Simulation summary

La13Rh4Bi9Te4 (No. 146); r2SCAN; calculated density 7.72 g cm⁻³; decomposition energy ΔEd (compound minus competing phases) 3 meV/atom; atomisation energy per atom 4.72 eV per atom; density of states at the Fermi energy 0.05 per eV per atom
TlBaO2Br (No. 12); HSE06; calculated direct band gap 4.10 eV; calculated density 5.92 g cm⁻³; decomposition energy ΔEd (compound minus competing phases) 11 meV/atom
diamminenickel(II) iodide (No. 44); r2SCAN+rVV10; highest magnetic moment on any atom 1.44 μB; net magnetization 0.00 T; ferromagnetic stabilization energy relative to the lowest competing magnetic order -111 meV per magnetic atom
PbCl2·2H2O (No. 4); r2SCAN+rVV10; calculated density 4.12 g cm⁻³; decomposition energy ΔEd (compound minus competing phases) 14 meV/atom; atomisation energy per atom 3.49 eV per atom